Simulation summary

Within PET-OMat-S (machine-learned potential), Sb4MnSe8 (R-3m) is found to have a lowest optical phonon at the zone centre (negative if imaginary) of 33.35 cm⁻¹.
ZrRhAl (P-62m) was studied in PET-OMAD-S (machine-learned potential), where its lowest optical phonon at the zone centre (negative if imaginary) equals 120.6 cm⁻¹.
PbSnGePAs (P1) was studied in DFT (PBEsol) (remark: doubtful: it relaxed to a cell whose proportions differ from the given one's by over 8%), where its lowest optical phonon at the zone centre (negative if imaginary) equals 56.49 cm⁻¹.
Within DFT (PBEsol), CaTlO3 (calcium thallium oxide) (Pm-3m) is found to have a lowest optical phonon at the zone centre (negative if imaginary) of -172.4 cm⁻¹.
the Yb-Pd-Pt compound YbPd2Pt (P4/mmm) was studied in HSE06 hybrid DFT, where its lowest optical phonon at the zone centre (negative if imaginary) equals 94.47 cm⁻¹.
Xe (P63/mmc) (at 4.5 GPa) was studied in HSE06+D3, where its lowest optical phonon at the zone centre (negative if imaginary) equals 40.09 cm⁻¹.
the La-Ni-In compound LaNi4In (Cmmm) was studied in PET-OMat-S (machine-learned potential), where its lowest optical phonon at the zone centre (negative if imaginary) equals 85.76 cm⁻¹.
the Pt-Ni compound Pt7Ni5 (Pmm2) was studied in PET-OMat-S (machine-learned potential), where its lowest optical phonon at the zone centre (negative if imaginary) equals 64.85 cm⁻¹.
Within HSE06+D3(BJ), C10H4Br4N2 (Cc) (at 2 GPa) is found to have a lowest optical phonon at the zone centre (negative if imaginary) of 40.74 cm⁻¹.
Mn2O3 (R-3) (-1% biaxial strain in the (0001) plane) was studied in r2SCAN meta-GGA, where its lowest optical phonon at the zone centre (negative if imaginary) equals -69.69 cm⁻¹.
Within EAM (force field), Ni5Cu7 (Cmmm) is found to have a lowest optical phonon at the zone centre (negative if imaginary) of 87.21 cm⁻¹.
Within PET-OMAD-S (machine-learned potential), ordered Hf0.5Zr0.5Al2 (F-43m) is found to have a lowest optical phonon at the zone centre (negative if imaginary) of 130.6 cm⁻¹.